Simulation summary

ordered Mg0.4Cd0.6S0.8Se0.2 (Imm2, #44)
functional: PBEsol+U
hole mass (harmonic mean over directions): 0.433 m_e